DFT-r2SCAN predicts that the F(O)–Zr(Al) complex in sapphire (Al₂O₃) (in the q = -2 charge state) has an Al Bader charge (one atom, 1.9 Å from the defect center) of 2.04 e, an Al Bader charge (one atom, 2.2 Å from the defect center) of 2.30 e, an O Bader charge (one atom, 2.3 Å from the defect center) of -1.59 e, an O Bader charge (one atom, 2.5 Å from the defect center) of -1.63 e, an Al Bader charge (one atom, 2.5 Å from the defect center) of 1.92 e and an O Bader charge (one atom, 2.6 Å from the defect center) of -1.62 e.